## C38-type MnAlGe, V_Al^{0} defect, supercell size: 24 atoms
PBEsol results
mean outward shift of the defect site's first shell of neighbours: -0.048 Å
largest shift of a host atom: 0.124 Å